Calculated properties

Si grown at 1200 °C and doped with B to 10^19 cm⁻³ by HSE (25% exact exchange in Si, 33% in Ge) -> acceptor level 0.0283 eV